According to HSE06 ΔSCF on r2SCAN+rVV10 geometries, a surface Al atom (bonded to 3 O, and to O of the adsorbate; 0.4 Å above the adsorbate-free surface's top heavy atom) beside reacted HCOOH (split into CHO2 (on Al) and H (on O)) on clean α-Al₂O₃(0001) surface (at a coverage of 0.73/nm²) (remark: other products may be lower) has a ΔBE(Al 2p3/2) vs. the substrate peak of -0.55 eV.

At the r2SCAN ΔSCF on r2SCAN+rVV10 geometries level, a surface Al atom (bonded to 6 Ni and 3 Al, and to O of the adsorbate; 0.2 Å above the adsorbate-free surface's top heavy atom) beside intact adsorbed Ti(OMe)4 on clean (110)-oriented NiAl surface (at a coverage of 1.08/nm²) (remark: its lab check passed, but had no case like this) shows a ΔBE(Al 2p3/2) vs. the substrate peak of 0.34 eV, an initial-state contribution to the substrate-referenced aluminum 2p3/2 binding-energy shift of 0.31 eV and a core-hole screening contribution to the Al 2p3/2 BE shift relative to the substrate signal of 0.03 eV.

According to PBEsol ΔSCF on r2SCAN+rVV10 geometries, a surface Al atom (bonded to 6 Ru, and to 2 O of the adsorbate; 0.2 Å above the adsorbate-free surface's top heavy atom) beside reacted O2 (split into 2 × O (on Al and Ru)) on clean (110)-oriented RuAl surface (at a coverage of 1.00/nm²) (remark: its lab check passed, but had no case like this; other products may be lower) has a ΔBE(Al 2p3/2) vs. the substrate peak of 0.77 eV.